hydroxylated monoclinic HfO2(001) (7.6 bridging OH per nm²) with adsorbed CF4, coverage 0.95 per nm², intact | r2SCAN+rVV10 | deformation energy of the surface: 0.00 eV | deformation energy of the adsorbate: 0.01 eV | interaction energy of the deformed adsorbate and surface: -0.33 eV | nonlocal dispersion term of the adsorption energy: -0.20 eV | zero-point energy change on adsorption: 0.01 eV | highest harmonic wavenumber of the adsorbate: 1263 cm-1
ordered Hf0.5Zr0.5O2 [Pc], C_{O}–La_{Zr} center, an ordered alloy, in its lowest form at each charge | HSE (remark: the supercell may bias an open shell's anisotropy; its two charges lie on unlike sites or axes; not checked against measurements) | transition level above the valence band top at a hydrostatic volume change of -1.5% (0/-1): 3.286 eV | transition level above the valence band top at a hydrostatic volume change of +1.5% (0/-1): 3.263 eV | transition level above the valence band top at -2% biaxial strain in the (001) plane (0/-1): 3.198 eV | transition level above the valence band top at -1% strain under uniaxial stress along [100] (0/-1): 3.264 eV